## ordered ZnSe0.5S0.5 (space group P4/mmm, No. 123), 1:1 superlattice
PET-OMAD-S (machine-learned potential) results
volume: 17.1 Å^3/atom

## titanium aluminum boride (TiAlB4) (space group P6/mmm, No. 191), 2:2 superlattice
r2SCAN results
density of states N(E) averaged over approximately EF ± 0.4 eV: 0.188 states/eV per atom

## intermetallic Mo6AlPt (space group Pm-3, No. 200), 1:1 superlattice
r2SCAN results
density of states N(E) averaged over approximately EF ± 0.4 eV: 0.691 states/eV per atom

## magnesium zinc carbide (MgZnC) (space group P3m1, No. 156), 3:3 superlattice
PBEsol results
crystal density: 4.616 g/cc
mean nearest-neighbor separation: 2.229 angstrom
unit-cell edge length a: 3.725 angstrom
unit-cell edge length c: 9.136 angstrom
avg. distance from Mg to its 4 NNs: 2.295 angstrom
avg. distance from Zn to its 4 NNs: 2.270 angstrom